First-principles data

Crystal & Space group & Case & Method & Remark & Result \\
\hline
Al$_8$Ni$_4$RhCo & P2/m, monoclinic & - & DFT-PBEsol & - & density of states within about 0.4 eV of the Fermi energy 0.265 states/eV per atom; ΔE$_{mix}$ vs. R$\bar{3}$m CoNi$_2$Al$_4$ and R$\bar{3}$m RhNi$_2$Al$_4$ 1.743 meV per atom \\
Os$_3$Ag$_3$K$_3$I$_2$Cl$_{16}$ & P1, triclinic & two dopants in close proximity & DFT-PBEsol & - & unit-cell parameter a 8.656 Å; cell parameter along the b axis 9.872 Å; unit cell dimension c 9.873 Å; closest separation of the I atom pair 3.714 Å \\
CaLaN4 & C2 & neutral N vacancy (site 1 of 2), 24-atom cell, from the pure elements & PET-OMAD-S (machine-learned potential) & - & ΔE$_f$ -0.05 eV \\
Zn$_2$Rh$_3$Mo(101) surface & P4/mmm, tetragonal & t$_{film}$ = 5.4 Å & PET-OMat-S (machine-learned potential) & - & surface energy γ 1.96 J m-2 \\
Ga$_2$BAs$_3$(100) surface & I$\bar{4}$m2, tetragonal & t$_{film}$ = 9.4 Å & MS-PBEl & - & conduction band minimum below the vacuum level 4.48 eV \\
Y$_2$CS & R$\bar{3}$m, rhombohedral & neutral C vacancy, 28-atom host supercell, chemical potentials taken from the elemental phases & optB88-vdW & doubtful: it includes the strain energy of another functional's geometry & ΔE$_f$ 1.21 eV \\
LaRhSi2 & P21/m & - & DFT-r2SCAN & - & shortest nearest-neighbor distance 2.366 Å \\
ScSb$_5$Se$_3$Te$_6$ & Cm, monoclinic & nanosheet, 2 monolayers & rVV10 & - & cleaving energy 0.41 J m-2 \\
Ca2Pt4GaSn3 & P-4m2 & neutral Ca interstitial, 30-atom cell, from the pure elements & DFT-r2SCAN & - & ΔE$_f$ 1.27 eV \\
Au3Ag12Cu & P4/mmm & - & optPBE-vdW & doubtful & density of states within about 0.4 eV of the Fermi energy 0.290 states/eV per atom \\
Li3AgO4 & Pmmm & - & HISS & doubtful & calculated energy gap 0.43 eV \\
PdLa$_3$Ge$_3$(100) surface & Imm2, orthorhombic & t$_{film}$ = 10.6 Å & DFT-PBEsol & - & density of states within about 0.2 eV of the Fermi energy 0.769 states/eV per atom \\
Zn$_2$TiMg(110) surface & Fm$\bar{3}$m, cubic & t$_{film}$ = 8.9 Å & DFT-r2SCAN & - & surface energy γ 1.36 J m-2 \\
YMg$_4$Sr$_3$ & P4/mmm, tetragonal & - & DFT (LDA) & - & density of states within about 0.4 eV of the Fermi energy 0.897 states/eV per atom \\
InPd$_2$Sr & P6$_3$/mmc, hexagonal & neutral Ar at an interstitial site, 32-atom host supercell, chemical potentials taken from the elemental phases & DFT-HSE06 & doubtful: it includes the strain energy of another functional's geometry & ΔE$_f$ 2.57 eV \\
GeSbTe$_3$ & - & nanosheet & HISS & - & workfunction 5.22 eV \\
Al$_2$Ru$_3$TaTi$_4$(110) surface & P4mm, tetragonal & t$_{film}$ = 4.3 Å & DFT-r2SCAN & - & calculated energy gap 0.00 eV \\
GaRu$_2$V$_2$(001) surface & Cmcm, orthorhombic & t$_{film}$ = 8.3 Å & DFT (LDA) & - & workfunction 5.04 eV \\
Zr$_4$Hf$_4$C$_4$N & C2/m, monoclinic & - & DFT-PBEsol & - & ΔH$_f$ -0.98 eV atom⁻¹ \\
Mo$_8$Nb & I4/mmm, tetragonal & - & DFT-HSE06 & - & ΔH$_f$ -0.05 eV atom⁻¹ \\
Sn$_2$CdPbSe$_2$S$_2$ & C2/m, monoclinic & - & DFT-PBEsol & - & ΔH$_f$ -0.47 eV atom⁻¹ \\
silicon(IV) oxide & Pmma, orthorhombic & neutral Si vacancy (site 1 of 2), 36-atom simulation cell & PBEsol+D3 & - & net spin magnetic moment per cell 4 μ_B; max. atomic spin moment m$_s$ 0.923 μ_B \\
ScBa$_2$AsO$_6$ & Fm$\bar{3}$m, cubic & Ge dopant on an As site, 1 of 4 replaced & DFT-r2SCAN & - & unit-cell parameter a 8.025 Å; average distance from the dopant site to its 6 nearest neighbors 1.932 Å; relative change in mean atomic volume 0.737 % \\
AuCu3Sn2Bi2 & P3m1 & (11-20) surface, 10.7 Å film & DFT-PBEsol & - & surface energy γ 0.77 J m-2 \\